Computed values

compound, space group, system, method, remark, result
bare hexagonal La2O3(0001), -, "C atom (bonded to O and Mo, and to La of the surface) of intact adsorbed Mo(CO)6, coverage 0.83 per nm²", HSE06 ΔSCF on r²SCAN+rVV10 geometries, "not checked against measurements; a bond of the surface opens; a little less sure, as it converged slowly", core-level C 1s binding-energy shift (relative to C bonded to O and Mo in gaseous hexacarbonylmolybdenum) -2.45 eV
bare β-Si3N4(0001), -, "C atom (bonded to 3 H and N; C-N 1.50 Å; one of 3 alike) of intact adsorbed Hf(NEtMe)4, coverage 0.67 per nm²", PBEsol ΔSCF on r²SCAN+rVV10 geometries, "not checked against measurements; the surface is metastable, as it has a lower form; partly dissociated, with a bond stretched by over 18%", "core-level C 1s binding-energy shift (relative to C bonded to 3 H and N in gaseous Hf(NEtMe)4, a mean over 4 such atoms) 0.35 eV"
hydroxylated rutile SnO2(110) with terminal OH groups at 4.7 per nm² and bridging OH groups at 4.7 per nm², -, "C atom (in C4H12N2Sn; bonded to 3 H and N; one of 4 alike) of the adsorbed product of the step O-H* + O-Sn(NMe2)3* → (O)2Sn(NMe2)2* + HNMe2 (earlier: Sn(NMe2)4 binds at O-H and loses NMe2 as HNMe2), coverage 0.78 per nm²", HSE06 ΔSCF on r²SCAN+rVV10 geometries, not checked against measurements; the product may have lower forms, core-level C 1s binding-energy shift (relative to C bonded to 3 H and N in gaseous Sn(NMe2)4) 0.31 eV
4H-SiC, P63mc, "Al on Si's site next to interstitial C, 4H polytype, charge -1, on the Si site with 4 C at 1.88 to 1.89 Å and the C site with 4 Si at 1.88 to 1.90 Å, atom: C with 1 C at 1.34 Å, 2 Si at 1.78 to 1.87 Å and 1 Al at 2.12 Å, part of the defect", r²SCAN ΔSCF, such values missed their lab check, core-level C 1s binding-energy shift (relative to the mean over C's sites in the perfect crystal) -0.55 eV; initial-state part of the C 1s shift (relative to the mean over C's sites in the perfect crystal) -0.40 eV; final-state (screening) part of the C 1s shift (relative to the mean over C's sites in the perfect crystal) -0.15 eV
clean RuAl(110), -, "C atom (bonded to 3 H and C) of intact adsorbed Pt(MeCp)Me3, coverage 1.00 per nm²", RPBE ΔSCF on r²SCAN+rVV10 geometries, "not checked against measurements; partly dissociated, with a bond stretched by over 18%; at best metastable, as a reacted form is lower", "core-level C 1s binding-energy shift (relative to C bonded to 3 H and C in gaseous Pt(MeCp)Me3, after adding the adsorbate-free surface's work function) -1.68 eV"
"clean Si(111) 2×2, adatom/rest-atom reconstructed", -, "C atom (bonded to 3 H and N; one of 2 alike) of intact adsorbed SiMe3(NMe2), coverage 0.65 per nm²", r²SCAN ΔSCF on r²SCAN+rVV10 geometries, not checked against measurements; the real surface's full reconstruction is left out, core-level C 1s binding-energy shift (relative to C bonded to 3 H and N in gaseous SiMe3(NMe2)) 0.43 eV; initial-state part of the C 1s shift (relative to C bonded to 3 H and N in gaseous SiMe3(NMe2)) 2.17 eV; final-state (screening) part of the C 1s shift (relative to C bonded to 3 H and N in gaseous SiMe3(NMe2)) -1.74 eV
OH-terminated α-cristobalite SiO2(101) bearing 4.9 single Si–OH groups per square nanometer, -, "C atom (bonded to 3 H and C; one of 6 alike) of intact adsorbed Al(NEt2)3, coverage 0.61 per nm²", r²SCAN ΔSCF on r²SCAN+rVV10 geometries, "not checked against measurements; at best metastable, as a reacted form is lower", core-level C 1s binding-energy shift (relative to C bonded to 3 H and C in gaseous Al(NEt2)3) -0.21 eV; initial-state part of the C 1s shift (relative to C bonded to 3 H and C in gaseous Al(NEt2)3) 0.38 eV; final-state (screening) part of the C 1s shift (relative to C bonded to 3 H and C in gaseous Al(NEt2)3) -0.59 eV
"GaN(0001), with OH on three in four of the top Ga atoms and H2O on the rest", -, "C atom (in C3H9Si; bonded to 3 H and Si; one of 3 alike) of reacted SiMe3Cl (split into C3H10OSi (with OH from the slab, with no bond to the surface) and Cl (on Ga)), coverage 0.95 per nm²", PBEsol ΔSCF on r²SCAN+rVV10 geometries, "not checked against measurements; the slab has an unscreened polarization field; the surface is metastable, as it has a lower form; other products may be lower", core-level C 1s binding-energy shift (relative to C bonded to 3 H and Si in gaseous SiMe3Cl) -1.00 eV
(2×2)-O_hcp/Ru(0001) at θ_O = 0.25, -, "C atom (bonded to 3 F and C; one of 2 alike) of intact adsorbed hexafluoroacetylacetone (enol), coverage 0.99 per nm²", RPBE ΔSCF on r²SCAN+rVV10 geometries, not checked against measurements, "core-level C 1s binding-energy shift (relative to C bonded to 3 F and C in gaseous Hhfac, a mean over 2 such atoms, after adding the adsorbate-free surface's work function) -2.48 eV"
bare Cu(111), -, "C atom (in C4H10AlO; bonded to 3 H and Al) of the adsorbed product of the step AlMe2(OiPr) → AlMe(OiPr)* + Me*, coverage 1.14 per nm²", RPBE ΔSCF on r²SCAN+rVV10 geometries, not checked against measurements; the product may have lower forms; the hole is probably overscreened in this small cell, "core-level C 1s binding-energy shift (relative to C bonded to 3 H and Al in gaseous AlMe2(OiPr), after adding the adsorbate-free surface's work function) -1.23 eV"
"bare θ-TaN(0001), ending in Ta", -, "C atom (in C2H6N; bonded to 3 H and N, and to Ta of the surface; one of 2 alike) of reacted SiMe2(NMe2)2 (split into C4H12NSi (on Ta) and C2H6N (on Ta)), coverage 1.12 per nm²", r²SCAN ΔSCF on r²SCAN+rVV10 geometries, "not checked against measurements; the surface is metastable, as it has a lower form; other products may be lower", "core-level C 1s binding-energy shift (relative to C bonded to 3 H and N in gaseous SiMe2(NMe2)2, after adding the adsorbate-free surface's work function) -0.16 eV; initial-state part of the C 1s shift (relative to C bonded to 3 H and N in gaseous SiMe2(NMe2)2, after adding the adsorbate-free surface's work function) 2.80 eV; final-state (screening) part of the C 1s shift (relative to C bonded to 3 H and N in gaseous SiMe2(NMe2)2, after adding the adsorbate-free surface's work function) -2.96 eV"
"bare Si0.5Ge0.5(100), with buckled dimers (p(2×2))", -, "C atom (in CO; bonded to O, and to Si of the surface) of reacted Mo(CO)6 (split into C5MoO5 (on Ge and Si) and CO (on Si)), coverage 0.82 per nm²", r²SCAN ΔSCF on r²SCAN+rVV10 geometries, "not checked against measurements; one random arrangement of the alloy; other products may be lower; less sure, as electrons probably drifted into a level that the hole pulls down", core-level C 1s binding-energy shift (relative to C bonded to O and Mo in gaseous hexacarbonylmolybdenum) -1.81 eV; final-state (screening) part of the C 1s shift (relative to C bonded to O and Mo in gaseous hexacarbonylmolybdenum) -2.88 eV